Within CHGNet 0.3.0 (machine-learned potential), Mo5Ni2 [C2/m] (at 9 GPa) (remark: doubtful: it relaxed to a cell whose proportions differ from the given one's by over 8%) is found to have a volume per atom of 13.9 Å3/atom.

Within GGA-PBEsol, TiSTe [I2_12_12_1] (remark: doubtful: the gap is so narrow that the bands may be inverted) is found to have an electron effective mass m* of 1.30 m0.

Within r²SCAN, Mg3Y4Ga [P4/mmm] (+3% biaxial strain in the (001) plane) is found to have a DOS within ~0.2 eV of EF of 0.915 states/eV per atom, a ΔE vs. the undeformed cell of 9.692 meV per atom and a mean biaxial stress (tension positive) of 1.911 GPa.

Within PET-OMAD-S (machine-learned potential), MgCd2Hg2S5 [C2/m] is found to have a polycrystalline shear modulus in the Voigt-Reuss-Hill approximation of 30.16 GPa, an aggregate Young's modulus Y (VRH) of 79.50 GPa, a Poisson's ratio (Hill) of 0.318, an aggregate compressional wave velocity VP of 4.051 km/s, a polycrystalline transverse sound velocity of 2.094 km/s and a Debye temperature (elastic) of 259.0 K.

Within LDA, AsS2 [P-3m1] is found to have a DOS within ~0.2 eV of EF of 0.470 states/eV per atom and an average Fermi velocity of 4.808 10⁵ m/s.

BaPd2O4 [P2_1/m] was studied in HSE, where its theoretical minimum vertical band gap equals 2.331 eV.

C2H12F6N2Si [C2/c] was studied in GW (G0W0 from r2SCAN), where its theoretical minimum vertical band gap equals 11.32 eV.

YPdAu4 [F-43m] was studied in r2SCAN-L, where its volume per atom equals 19.5 Å3/atom.

NbAu3Zn2 [P4/mmm] was studied in PET-OMat-S (machine-learned potential) (remark: without LO-TO splitting), where its highest phonon wavenumber at q = 0 (without LO–TO splitting) equals 178 1/cm.

Within r²SCAN, ordered Sn0.5Ge0.5Sc2Te4 [R3m] is found to have a formation energy of -0.98 eV atom⁻¹.

CsSrBi [P4/nmm] was studied in GGA-PBEsol, where its Debye temperature (elastic) equals 111.5 K.

Within optB88-vdW, Ti2Ta2Cr2C3 [C2/m] is found to have a DOS within ~0.2 eV of EF of 0.438 states/eV per atom.